DFT (PBEsol) gives tetragonal copper indium oxide in I4̄2d a lowest optical-branch frequency at the BZ center (negative for an imaginary mode) of -53.42 cm^-1.